Computed values

When Bi substituting for Sb (next to 1 Al and 3 In) in In3AlPSb3 (space group R3m) (8.33% Bi) is calculated with HSE06, the electronic density of states near the Fermi level (within about 0.4 eV) is 0.044 states/eV per atom. When the point defect Co_As in Ni5GaAs (space group P4/mmm, No. 123) (substitution level 1/4) is calculated with r2SCAN+rVV10, the electronic density of states near the Fermi level (within about 0.4 eV) is 0.684 states/eV per atom, the DOS spin polarization near E_F is -30.84 %, the total magnetization of the cell is 4.623 Bohr magnetons and the maximum local spin moment is 2.166 Bohr magnetons. When SrPtNiGa2 (space group Cmme, No. 67) is calculated with N12, the electronic density of states near the Fermi level (within about 0.4 eV) is 0.525 states/eV per atom. We ran MACE-MPA-0 (machine-learned potential) on IrCuZnGa (space group I-4m2) and found that its elastic stiffness coefficient c44 is 65.08 GPa, its Voigt-Reuss-Hill Poisson ratio ν_VRH is 0.360, its longitudinal sound speed in the polycrystalline material is 4.402 km/s, its polycrystalline shear wave velocity is 2.057 km/s and its Debye temperature (elastic) is 288.1 K.